Computed values

the reaction SiN(CH3)2* + H* → HN(CH3)2* + Si* on Ni/Si-terminated NiSi(010) (axes b < a < c) by r2SCAN+rVV10//rev-vdW-DF2 (remark: the same calculation in rev-vdW-DF2 missed its lab check; the saddle is only one stage's, and another may be higher; DFT didn't follow the whole path) => barrier height from the separately adsorbed reactants 1.92 eV
the reaction NiCl2* + BH2* → NiCl* + BH2Cl* on Ni(111) by optB88-vdW//rev-vdW-DF2 (remark: the same calculation in rev-vdW-DF2 missed its lab check; only an estimate, as no saddle converged) => barrier height from the separately adsorbed reactants 0.49 eV
*H2O + *I → *HI + *OH on the mixed Co/Si-terminated CoSi2(110) surface by rev-vdW-DF2 (remark: this method missed its lab check) => barrier height from the separately adsorbed reactants 0.59 eV
reaction Cu(hfac)(cod)* + O* → Cu(hfac)* + cyclo[CH(O)CH2CH2CHCHCH2CH2CH]* on Cu(111), cod: 1,5-cyclooctadiene, hfac: hexafluoroacetylacetonate by optB88-vdW//rev-vdW-DF2 (remark: the same calculation in rev-vdW-DF2 missed its lab check; the saddle is only one stage's, and another may be higher; the barrier may be far too high, as the path may not begin at the reactant's lowest pose; DFT didn't follow the whole path) => barrier height from the separately adsorbed reactants 1.28 eV
the reaction CH3OH* + F* → CH3O* + HF* on Ru(0001) precovered with 11.8 F per nm², 1.02 nm² cell by rev-vdW-DF2 (remark: this method missed its lab check on clean surfaces' barriers; only an estimate, as no saddle converged) => barrier height from the separately adsorbed reactants 0.99 eV
reaction of adsorbed Rh(CH2CHCH2)(CO)2 with adsorbed hydrogen to form adsorbed Rh(CO)2 and adsorbed CH3CHCH2 on Al/Rh-terminated RhAl(110) carrying 7.9 preadsorbed H atoms per nm², slab area 1.01 × 10⁻¹⁴ cm² per cell by RPBE//rev-vdW-DF2 (remark: the barrier may be too low, as DFT didn't follow the whole path; DFT didn't follow the whole path) => barrier height from the separately adsorbed reactants 1.01 eV
surface reaction between WOF4* and Si(CH3)3* giving WOF3* and SiF(CH3)3* on tungsten (110) by rev-vdW-DF2 (remark: this method missed its lab check; the path may rise further; a lower minimum lies just before the saddle; only an estimate, as no saddle converged; further bonds break past the saddle) => barrier height from the separately adsorbed reactants 1.12 eV
reaction Ni(CH3CH(CH2)CH3)(tmeda)Cl* + H* → Ni(tmeda)Cl* + CH3CH(CH3)CH3* on Al-terminated NiAl(100), tmeda: tetramethylethylenediamine by rev-vdW-DF2 (remark: this method missed its lab check; a lower path, on which other bonds change too, may exist; the barrier may be far too high, as the path may not begin at the reactant's lowest pose; only an estimate, as no saddle converged) => barrier height from the separately adsorbed reactants 1.65 eV
MoNF5_ads + H_ads → MoNF4_ads + HF_ads on Mo2N(001) (β phase, Mo/N-terminated) by optB88-vdW//rev-vdW-DF2 (remark: the same calculation in rev-vdW-DF2 missed its lab check; the program warned about an electronic state; the path's real top is probably higher; only an estimate, as no saddle converged) => barrier height from the separately adsorbed reactants 1.34 eV
MoH2* + H* → MoH* + H2* on Mo/Si-terminated tetragonal MoSi2(110) by r2SCAN+rVV10//rev-vdW-DF2 (remark: the same calculation in rev-vdW-DF2 missed its lab check; the saddle has no imaginary mode on a rigid slab) => barrier height from the separately adsorbed reactants 0.70 eV
the reaction cyclo[C(CH2CH3)CH(O)CHCHCH]* + O* → cyclo[C(CHCH3)CH(O)CHCHCH]* + OH* on Rh(100) by rev-vdW-DF2 (remark: this method missed its lab check) => barrier height from the separately adsorbed reactants 0.91 eV
reaction Ir(acac)(CO)2* + O* → Ir(CO)2* + CH3C(O)2CHC(CH3)O* on Ir(100), acac: acetylacetonate by rev-vdW-DF2 (remark: this method missed its lab check; only an estimate, as no saddle converged) => barrier height from the separately adsorbed reactants 0.94 eV
elementary step ZrBr4(ads) + AlCl3(ads) → AlBrCl3(ads) + ZrBr3(ads) on Al-terminated D0_23 ZrAl3(110) by optB88-vdW//rev-vdW-DF2 (remark: the same calculation in rev-vdW-DF2 missed its lab check; a lower path, on which other bonds change too, may exist; a reactant or product has no intact minimum) => barrier height from the separately adsorbed reactants 2.25 eV
*Hf(NH2)I3 + *H → *Hf(NH2)I2 + *HI on the mixed Hf/N-terminated HfN(100) surface by r2SCAN+rVV10//rev-vdW-DF2 (remark: the same calculation in rev-vdW-DF2 missed its lab check; freeing the products takes more than this barrier; a reactant or product has no intact minimum) => barrier height from the separately adsorbed reactants 3.03 eV
cyclo[C(CH2O)CHCHCHCH]* + O* → cyclo[C(CHO)CHCHCHCH]* + OH* on Pt(111) by RPBE//rev-vdW-DF2 => barrier height from the separately adsorbed reactants 1.19 eV
*MoF6 + *Si → *MoF5 + *SiF on Mo(111) by r2SCAN+rVV10//rev-vdW-DF2 (remark: the same calculation in rev-vdW-DF2 missed its lab check; the path may rise further; only an estimate, as no saddle converged; the top lies below the separated reactants or products) => barrier height from the separately adsorbed reactants -0.01 eV
AlI2* + CuCl* -> AlClI2* + Cu* on Al/Cu-terminated η2 CuAl (001) (lattice parameters b < c < a) by r2SCAN+rVV10//rev-vdW-DF2 (remark: the same calculation in rev-vdW-DF2 missed its lab check) => barrier height from the separately adsorbed reactants 0.30 eV
the reaction MoO2Br2* + SiH3* → MoO2Br* + SiH3Br* on Si-terminated Mo5Si3(110) by rev-vdW-DF2 (remark: this method missed its lab check; a much lower path may exist; further bonds break past the saddle) => barrier height from the separately adsorbed reactants 2.17 eV
reaction Ru(acac)2* + H* → Ru(acac)* + Hacac* on Al/Ru-terminated RuAl(110), Hacac: acetylacetone (enol), acac: acetylacetonate by r2SCAN+rVV10//rev-vdW-DF2 (remark: the same calculation in rev-vdW-DF2 missed its lab check; the saddle is only one stage's, and another may be higher; DFT didn't follow the whole path; the slab's lower magnetic state isn't used) => barrier height from the separately adsorbed reactants 2.47 eV
reaction of adsorbed ScI3 with adsorbed hydrogen to form adsorbed ScI2 and adsorbed HI on Al/Sc-terminated Al3Sc(111) carrying 10.3 preadsorbed H atoms per nm², slab area 1.16 × 10⁻¹⁴ cm² per cell by r2SCAN+rVV10//rev-vdW-DF2 (remark: the same calculation in rev-vdW-DF2 missed its lab check on clean surfaces' barriers; the path's real top is probably higher; only an estimate, as no saddle converged) => barrier height from the separately adsorbed reactants 2.54 eV
surface reaction NbCl5* + H* ⟶ NbCl4* + HCl* over Si-terminated NbSi2(10-12) with 9.8 nm⁻² of preadsorbed H, slab area 1.53 × 10⁻¹⁴ cm² per cell by r2SCAN+rVV10//rev-vdW-DF2 (remark: the same calculation in rev-vdW-DF2 missed its lab check on clean surfaces' barriers; the surface itself rearranges; the layer rearranges into a higher form than its reference, and a lower one may exist) => barrier height from the separately adsorbed reactants 1.78 eV, difference in gas-referenced transition-state energy between the covered and clean surfaces (covered − clean) 1.00 eV
the reaction AlH3Cl* + NiCl* → AlH2Cl* + NiHCl* on Al-terminated Ni2Al3(10-11) by rev-vdW-DF2 (remark: this method missed its lab check) => barrier height from the separately adsorbed reactants 0.57 eV
the reaction WCl5* + Si* → WCl4* + SiCl* on Si-terminated tetragonal WSi2(112) precovered with 14.5 Si per nm², 1.24 nm² cell by RPBE//rev-vdW-DF2 (remark: the barrier may be too high, as the path starts above the reactants' lowest state; the surface itself rearranges; the search may have missed a lower arrangement of the layer; the path may rise further; only an estimate, as no saddle converged; further bonds break past the saddle) => barrier height from the separately adsorbed reactants 1.86 eV
reaction Ti(N(CH3)2)2Cl2* + H* → Ti(N(CH3)2)2Cl* + HCl* on Si/Ti-terminated Ti5Si3(0001) by optB88-vdW//rev-vdW-DF2 (remark: the same calculation in rev-vdW-DF2 missed its lab check; the program warned about an electronic state; the path's real top is probably higher; probably too high; only an estimate, as no saddle converged) => barrier height from the separately adsorbed reactants 2.88 eV
Si3H8* + F* → SiH3SiH2SiH2* + HF* step on the Si-terminated ZrSi2 (021) surface (cell axes ordered c < a < b) by rev-vdW-DF2 (remark: this method missed its lab check; an adsorbed state has a lower form, perhaps behind a barrier; a pose with a barely broken bond is lower; the path may rise further; a lower path, on which other bonds change too, may exist; only an estimate, as no saddle converged) => barrier height from the separately adsorbed reactants 0.94 eV
reaction Ti(N(CH3)2)2(NH2)Cl* + H* → Ti(N(CH3)2)2(NH2)* + HCl* on N/Ti-terminated TiN(100) by RPBE//rev-vdW-DF2 (remark: the saddle is only one stage's, and another may be higher; freeing the products takes more than this barrier; DFT didn't follow the whole path; a reactant or product has no intact minimum) => barrier height from the separately adsorbed reactants 2.33 eV
reaction Si3H8* + Cl* → SiH3SiH2SiH2* + HCl* on Si-terminated PtSi(011) (axes b < a < c) precovered with 6.3 Cl per nm², slab area 1.58 × 10⁻¹⁴ cm² per cell by RPBE//rev-vdW-DF2 (remark: the layer rearranges into a higher form than its reference, and a lower one may exist) => barrier height from the separately adsorbed reactants 2.64 eV
reaction MoO2Br2* + Si* → MoO2Br* + SiBr* on Si-terminated Mo3Si(110) precovered with 17.7 Si per nm², slab area 1.35 × 10⁻¹⁴ cm² per cell by rev-vdW-DF2 (remark: this method missed its lab check on clean surfaces' barriers; the surface itself rearranges; an adsorbed state may be short-lived; the layer rearranges into a higher form than its reference, and a lower one may exist; the search may have missed a lower arrangement of the layer; a lower path, on which other bonds change too, may exist; a lower minimum lies just before the saddle) => barrier height from the separately adsorbed reactants 0.28 eV
the reaction HI* + O* → OH* + I* on Si-terminated HfSi(210) (axes b < c < a) by optB88-vdW//rev-vdW-DF2 (remark: the same calculation in rev-vdW-DF2 missed its lab check) => barrier height from the separately adsorbed reactants 0.30 eV
reaction TiCpCl3* + H* → TiCl3* + CpH* on Si-terminated C54-TiSi2(111) precovered with 13.9 H per nm², slab area 1.36 × 10⁻¹⁴ cm² per cell by optB88-vdW//rev-vdW-DF2 (remark: the same calculation in rev-vdW-DF2 missed its lab check on clean surfaces' barriers; the surface itself rearranges; the barrier may be too high, as the path starts above the reactants' lowest state; the layer rearranges into a higher form than its reference, and a lower one may exist; may include a further rebuilding of the surface; only an estimate, as no saddle converged; further bonds break past the saddle) => barrier height from the separately adsorbed reactants 4.28 eV